crystal  space group  system  functional  remark  result
amorphous In2O3  -  O atom (bonded to 3 In; 3.06 Å from the defect) at an O vacancy (charge +2; the missing O was bonded to 4 In; nearest metals In at 2.5 Å, In at 2.5 Å, In at 2.5 Å, In at 2.7 Å and In at 3.5 Å)  r²SCAN  not checked against measurements; a learned potential made the glass; without the cell's charged background, about 0.2 eV higher per unit of positive charge; with the core hole its sign may differ  initial-state O 1s binding energy relative to the average for oxygen in the defect-free film -0.02 eV; defect-induced initial-state shift in the O 1s binding energy of the same atom 0.24 eV
uncovered (0001) face of ruthenium  -  surface Ru atom (bonded to H and 9 Ru, and to C of the adsorbate; level with the adsorbate-free surface's top heavy atom) beside intact adsorbed Mo(NtBu)2(NMe2)2, 0.63 nm⁻² coverage  r2SCAN+rVV10  partly dissociated, with a bond stretched by over 18%  r(Ru-H) 1.93 angstrom; minimum bond distance r_min(Ru–Ru) 2.57 angstrom; Ru-Ru bond length (max) 2.75 angstrom; interatomic distance of the Ru-C bond (substrate to adsorbate) 2.59 angstrom
unmodified AlN (10-10) surface  -  ordered monolayer of the sulfonic acid C6H6O3S (R-SO3H → RSO3* + H*, R = phenyl, H* on a surface anion), 3.24 molecules/nm², 1 per cell  r2SCAN+rVV10 on rev-vdW-DF2 geometries  this kind of calculation missed its lab check; such changes were mostly too negative  work function change upon coating (vacuum level shift, no band bending) -1.54 eV
clean Co(0001) single-crystal surface  -  ordered monolayer of the phosphonic acid C18H39O3P (R-PO(OH)2 → RPO3H* + ½ H2, R = octadecyl), 3.17 molecules/nm², 1 per cell  optB88-vdW on rev-vdW-DF2 geometries  not checked against measurements; noisy by about 0.05 eV  work function of the bare surface 5.23 eV
amorphous InGaZnO4 of low density (5.24 g/cm³)  -  In atom (bonded to 4 O and 1 H; to 5 O without the defect; 2.09 Å from the defect) at an O vacancy with one H 3.7 Å away (charge -1; as H on metal; the missing O was bonded to 1 In and 2 Zn; the metals nearest to the vacant site are In at 1.7 Å, Zn at 1.8 Å, Zn at 1.9 Å, Zn at 2.5 Å and Zn at 3.2 Å)  LAK on r2SCAN geometries  such values missed their lab check, which had only other elements; a learned potential made the glass; metals trap two of the electrons, and in HSE06 such forms are almost never as stable as charge +1  ¹¹⁵In NMR quadrupolar coupling parameter C_Q -223 MHz
Bi3SbTe6  R-3m  Mn at an interstitial site (Mn(i)), alloy with an ordered atomic arrangement  DD-RSH-CAM  this charge state isn't settled  closest manganese–tellurium distance, charge state +2 2.91 angstrom
4H-SiC (P63mc) with a substitutional O concentration of 3.0×10²¹/cm³ (6.25% of Si lattice sites)  -  periodic supercell, dopant charge state q = 0, k site next to 4 C, undoped r2SCAN cell parameters, site point group Cs, SOC not included  TASK on r2SCAN geometries  not checked against measurements; the structure may be peculiar to so small a cell; another form is close in energy, and other methods may prefer it; one dopant per cell can't show mixed charge states  free-carrier-to-dopant ratio n_free/N_dop (carriers in host bands) 0.00
single potassium atom adsorbed on a suspended GaSe monolayer  -  -  r2SCAN+rVV10  -  favored charge state with the Fermi energy at the gap centre 1 e
orthorhombic YF3  -  H substitutional on F (HF), Wyckoff site 8d, coordinated by 3 Y and 8 F at an average distance of 2.55 Å  G0W0 from r2SCAN + r2SCAN relaxation energies  the carriers may be the host's own; a charge may not be stable; the host's gap may be too narrow; the carriers probably lie mostly on the host's atoms; not converged with the cell's size; not checked against measurements  charge-state transition level (-/0) referenced to the VBM 11.39 eV; charge-state transition level (2-/-) referenced to the VBM 10.66 eV
antiparallel bilayer of H-WTe2 on GaS midway between AbbA BaB and AbbA CbC stacking  -  anion positions in capital letters, lowest plane first, strained to remove the lattice mismatch  rev-vdW-DF2  not checked against measurements  Δφ (electrostatic potential in vacuum, above minus below) 13.5 mV
diamond(111), with one H on each top C atom, after adsorbing 1.1 O per nm²  -  reaction H2O(g) → O(surface) + H2(g), 0.88 nm² slab cell  HSE06//r2SCAN+rVV10  r2SCAN+rVV10 missed its lab check on metals  mean ΔE_rxn from zero up to this coverage 1.08 eV
bare Mo(110)  -  band of the Mo-N stretch of N bonded to two C and two Mo (mixed with the skeletal bend at N bonded to two C and two Mo; one mode per cell) at the reacting site after the step NMe2* → MeN=CH2* + H* (earlier: NMe2 is adsorbed alone), 1.1 nm² cell  GGA-PBEsol  such values missed their lab check in r2SCAN+rVV10; the product may have lower forms  harmonic wavenumber 432 1/cm
alpha-CaF2  -  vacancy–H complex (v(F)–H(i)), charge 0, Td symmetry, local vibrational mode: the only one, 3-fold degenerate  r²SCAN  the H fills the vacancy  harmonic wavenumber 956 1/cm; harmonic frequency from the reduced set of displacements used to compare functionals 959 1/cm; harmonic LVM frequency ω after D-for-H substitution at the defect 683 1/cm
cluster of 2 Zn atoms on Ti(0001)  -  unreacted on the surface  GGA-PBEsol  the same calculation in r2SCAN+rVV10 missed its lab check; the program warned about an electronic state; the slab's magnetism may be an artefact  energy difference between heaped or upright and flat-lying structures (former minus latter) 1.38 eV
homogeneous gas reaction in which TaH3F2 and SiH4 swap ligands to yield TaH4F and SiH3F  -  -  transition-state theory with Eckart tunneling on PBE0-D3(BJ)//ωB97X-D3(BJ)  not checked against measurements  decadic logarithm of the reaction rate constant in cm³ per molecule per second at 100 °C in the high-pressure limit -26.8; decadic logarithm of the reaction rate constant in cm³ per molecule per second at 200 °C in the high-pressure limit -24.0; decadic logarithm of the reaction rate constant in cm³ per molecule per second at 300 °C in the high-pressure limit -22.2; decadic logarithm of the reaction rate constant in cm³ per molecule per second at 400 °C in the high-pressure limit -20.9
CuAu-type InGaAs2  -  Be–vacancy complex (BeGa–VAs), In and Ga in alternate (001) planes (the real alloy is mostly random), charge +2, atom: Be with 3 As at 2.21 to 2.23 Å, part of the defect  HSE06 ΔSCF on r2SCAN geometries  such values missed their lab check, which had only other elements; one k-point can split like atoms by about 0.3 eV  Be 1s core-level shift with respect to Be_Ga in the -1 charge state 0.93 eV